First-principles data

Crystal, Space group, System, Functional, ΔE (PBEsol) with respect to the trial's reported lower-lying structure [meV atom⁻¹]
hexagonal ErNiSn, "P6₃mc, No. 186", compare: structure, PBEsol against the same structure relaxed again, 53